{"formula": "isolated neutral Sc–Nb diatomic system", "case": "collision treated classically, repulsive wall only, lowest state found, as a function of relative translational energy", "xc": "scalar-relativistic PBE0", "remark": "not checked against measurements", "momentum-transfer cross section (at 100 eV) [Å²]": 3.89, "momentum-transfer cross section (at 300 eV) [Å²]": 2.43, "momentum-transfer cross section (at 1000 eV) [Å²]": 1.31, "momentum-transfer cross section (at 3000 eV) [Å²]": 0.642}
{"formula": "isolated neutral P–Zr diatomic system", "case": "collision treated classically, repulsive wall only, lowest state found, as a function of relative translational energy", "xc": "scalar-relativistic CCSD(T)", "remark": "not checked against measurements", "momentum-transfer cross section (at 100 eV) [Å²]": 3.92, "momentum-transfer cross section (at 300 eV) [Å²]": 2.34, "momentum-transfer cross section (at 1000 eV) [Å²]": 1.12, "momentum-transfer cross section (at 3000 eV) [Å²]": 0.535}
{"formula": "isolated neutral Sc–Pd diatomic system", "case": "collision treated classically, repulsive wall only, lowest state found, as a function of relative translational energy", "xc": "scalar-relativistic r2SCAN", "remark": "not checked against measurements", "momentum-transfer cross section (at 100 eV) [Å²]": 3.79, "momentum-transfer cross section (at 300 eV) [Å²]": 2.41, "momentum-transfer cross section (at 1000 eV) [Å²]": 1.35, "momentum-transfer cross section (at 3000 eV) [Å²]": 0.688}
{"formula": "isolated neutral Cl–Re diatomic system", "case": "collision treated classically, repulsive wall only, lowest state found, as a function of relative translational energy", "xc": "scalar-relativistic MP2", "remark": "not checked against measurements", "momentum-transfer cross section (at 100 eV) [Å²]": 4.06, "momentum-transfer cross section (at 300 eV) [Å²]": 2.56, "momentum-transfer cross section (at 1000 eV) [Å²]": 1.38, "momentum-transfer cross section (at 3000 eV) [Å²]": 0.712}
{"formula": "an isolated pair of neutral Mg and Al atoms", "case": "lowest electronic state found, classical scattering by the repulsive part of the potential, by centre-of-mass energy", "xc": "scalar-relativistic CCSD(T)", "remark": "not checked against measurements", "momentum-transfer cross section (at 100 eV) [Å²]": 2.46, "momentum-transfer cross section (at 300 eV) [Å²]": 1.36, "momentum-transfer cross section (at 1000 eV) [Å²]": 0.569, "momentum-transfer cross section (at 3000 eV) [Å²]": 0.225}
{"formula": "an isolated pair of neutral Mn and Au atoms", "case": "lowest electronic state found, classical scattering by the repulsive part of the potential, by centre-of-mass energy", "xc": "scalar-relativistic CCSD(T)", "remark": "not checked against measurements", "momentum-transfer cross section (at 100 eV) [Å²]": 4.46}
{"formula": "an isolated pair of neutral Li and O atoms", "case": "lowest electronic state found, classical scattering by the repulsive part of the potential, by centre-of-mass energy", "xc": "scalar-relativistic PBE0", "remark": "not checked against measurements", "momentum-transfer cross section (at 100 eV) [Å²]": 0.803, "momentum-transfer cross section (at 300 eV) [Å²]": 0.352, "momentum-transfer cross section (at 1000 eV) [Å²]": 0.123, "momentum-transfer cross section (at 3000 eV) [Å²]": 0.0354}
{"formula": "an isolated pair of neutral B and Zn atoms", "case": "lowest electronic state found, classical scattering by the repulsive part of the potential, by centre-of-mass energy", "xc": "scalar-relativistic PBE0", "remark": "not checked against measurements", "momentum-transfer cross section (at 100 eV) [Å²]": 1.91, "momentum-transfer cross section (at 300 eV) [Å²]": 1.05, "momentum-transfer cross section (at 1000 eV) [Å²]": 0.471, "momentum-transfer cross section (at 3000 eV) [Å²]": 0.189}
{"formula": "isolated neutral V–Zn diatomic system", "case": "collision treated classically, repulsive wall only, lowest state found, as a function of relative translational energy", "xc": "scalar-relativistic CCSD(T)", "remark": "not checked against measurements; less sure, as one determinant describes the pair poorly", "momentum-transfer cross section (at 100 eV) [Å²]": 3.47, "momentum-transfer cross section (at 300 eV) [Å²]": 2.05, "momentum-transfer cross section (at 1000 eV) [Å²]": 1.06, "momentum-transfer cross section (at 3000 eV) [Å²]": 0.554}
{"formula": "an isolated pair of neutral Ni and Sr atoms", "case": "lowest electronic state found, classical scattering by the repulsive part of the potential, by centre-of-mass energy", "xc": "scalar-relativistic MP2", "remark": "not checked against measurements; far from CCSD(T), as second order isn't enough", "momentum-transfer cross section (at 100 eV) [Å²]": 3.67, "momentum-transfer cross section (at 300 eV) [Å²]": 2.36, "momentum-transfer cross section (at 1000 eV) [Å²]": 1.36, "momentum-transfer cross section (at 3000 eV) [Å²]": 0.704}
{"formula": "isolated neutral Sb–Hf diatomic system", "case": "collision treated classically, repulsive wall only, lowest state found, as a function of relative translational energy", "xc": "scalar-relativistic CCSD(T)", "remark": "not checked against measurements", "momentum-transfer cross section (at 100 eV) [Å²]": 5.65}
{"formula": "isolated neutral Zr–Nb diatomic system", "case": "collision treated classically, repulsive wall only, lowest state found, as a function of relative translational energy", "xc": "scalar-relativistic ωB97M-V", "remark": "not checked against measurements", "momentum-transfer cross section (at 100 eV) [Å²]": 4.59, "momentum-transfer cross section (at 300 eV) [Å²]": 3.03, "momentum-transfer cross section (at 1000 eV) [Å²]": 1.69, "momentum-transfer cross section (at 3000 eV) [Å²]": 0.879}